{"formula": "cubic zirconium oxysulfide", "xc": "G0W0 from r2SCAN, with spin-orbit coupling where it matters, at 300 K", "DOS mass of electrons mde from G0W0 quasiparticle bands [m0]": 3.19}
{"formula": "tetragonal AgK₂", "sg": "I4/mcm", "case": "(100) facet", "xc": "DFT-r2SCAN", "surface energy per unit area [J m-2]": 0.07}
{"formula": "orthorhombic VMgSiO₄", "sg": "Imma", "xc": "r2SCAN+U", "net magnetization [Bohr magnetons per atom]": 0.00}
{"formula": "tetragonal CrF₂ (chromium(II) fluoride)", "sg": "P4₂/mnm", "case": "(110) facet", "xc": "DFT-r2SCAN", "ionisation energy [eV]": 4.66}
{"formula": "Cu7Be6", "sg": "P4/m", "case": "(150) surface", "xc": "DFT-r2SCAN", "workfunction [eV]": 5.10}
{"formula": "monoclinic Al₂Be₂Mg₂Te₇", "sg": "C2", "xc": "DFT-r2SCAN", "net magnetization [Bohr magnetons per atom]": 0.00}
{"formula": "rhombohedral MoTl₃F₆", "sg": "R3̄", "xc": "r2SCAN+U", "volume [Å³/atom]": 19.2}
{"formula": "BaPt5", "sg": "P6/mmm", "case": "(20-21) surface", "xc": "DFT-r2SCAN", "workfunction [eV]": 4.01}
{"formula": "rhombohedral BiGeTe₃", "sg": "R3̄", "case": "temperature: 300", "xc": "r2SCAN+rVV10", "κL along c at room temperature (r2SCAN-BTE) [W/mK]": 0.77}
{"formula": "hexagonal Mn₃LuB₂", "sg": "P6/mmm", "case": "(303̄1) facet", "xc": "DFT-r2SCAN", "workfunction [eV]": 3.81}
{"formula": "half-Heusler SnPdZr", "xc": "PBEsol, with the gap widened to HSE06's", "electronic dielectric constant with a scissor shift to the HSE06 band gap": 18.9, "static dielectric constant ε0 with a scissor correction to the HSE06 gap": 23.0}
{"formula": "orthorhombic Ag₃NaSi₂O₆", "sg": "Pca2₁", "xc": "DFT-HSE06", "calculated VBM–CBM gap [eV]": 2.44}
{"formula": "monoclinic Cs₃AsTe₃", "sg": "P2₁/m", "xc": "DFT-HSE06", "calculated VBM–CBM gap [eV]": 1.36}
{"formula": "LiCu4B10C10N10I5", "sg": "P1", "case": "gap: HSE06, wavelength: 589, thickness: 500", "xc": "r2SCAN+rVV10 with independent particles and HSE06's gap", "polarization-dependent absorption edge shift [eV]": 2.27, "absorption coefficient at 589 nm [per μm]": 5.18, "maximum theoretical power conversion efficiency (PCE) of a solar absorber layer 500 nm thick [%]": 27.1, "ε∞ (IPA)": 6.16}
{"formula": "rhombohedral ZnSi₈S", "sg": "R3m", "xc": "DFT-r2SCAN", "density [g/cm³]": 2.65, "energy relative to the most stable decomposition products [meV per atom]": 62, "cohesive energy [eV atom⁻¹]": 4.31}
{"formula": "Zn2PtO4", "sg": "P2/c", "xc": "DFT-HSE06", "calculated VBM–CBM gap [eV]": 2.95}
{"formula": "triclinic Sr₃Zr₂TiB₆O₁₈", "sg": "P1̄", "xc": "HSE06, on the structure from r2SCAN, of the electrons alone, at long wavelengths", "HSE06 birefringence": 0.151, "refractive index from the HSE06 hybrid functional": 1.791}
{"formula": "Zr5NbN5H2", "sg": "P63mc", "xc": "DFT-r2SCAN", "ΔHf [eV atom⁻¹]": -1.49}
{"formula": "MgAl8NO13F3", "sg": "P-1", "xc": "r2SCAN+rVV10", "shear modulus G [GPa]": 67, "elastic modulus [GPa]": 173}
{"formula": "cubic CoFe₃Ti₄", "sg": "Im3̄m", "xc": "DFT-r2SCAN", "density [g/cm³]": 6.64, "energy relative to the most stable decomposition products [meV per atom]": 9, "cohesive energy [eV atom⁻¹]": 4.95, "DOS(EF) [per eV per atom]": 0.48}
{"formula": "monoclinic RuTa₂KTe₃", "sg": "Pm", "xc": "DFT-r2SCAN", "square root of the Fermi-surface average of v_F² [10⁵ m/s]": 2.32, "Drude plasma frequency for E ∥ a [eV]": 0.66, "b-axis plasma frequency [eV]": 2.65, "plasma frequency ωp along c [eV]": 0.42, "ωp,max/ωp,mid (r2SCAN)": 4.0}
{"formula": "trigonal ThCeON₂", "sg": "P3m1", "xc": "DFT-HSE06", "calculated VBM–CBM gap [eV]": 2.25}
{"formula": "monoclinic In₂ZnTeS₃", "sg": "P2/m", "xc": "ensemble Monte Carlo (on r2SCAN's valleys corrected by HSE06)", "percentage fall in electron velocity from its maximum on doubling the field [%]": 20, "electron vd,max [10⁷ cm/s]": 1.07, "electric field to reach 90% of the maximum electron drift velocity [kV/cm]": 38, "Monte Carlo electron mobility along the field [cm²/(V s)]": 370, "electric field at peak electron drift velocity [kV/cm]": 56, "average electron energy at 100 kV/cm [eV]": 0.218}
{"formula": "monoclinic TaOBr₃ (tantalum oxytribromide)", "sg": "P2₁/m", "case": "temperature: 300", "xc": "self-consistent phonons (a learned potential corrected by r2SCAN+rVV10, on DFT's structure as the potential relaxed it when warm)", "dynamical stabilization temperature (SCPH, r2SCAN-corrected potential) [K]": 0.0, "lattice anharmonicity σ at room temperature (SCPH with an r²SCAN-corrected force field, zero-point effects omitted)": 0.27}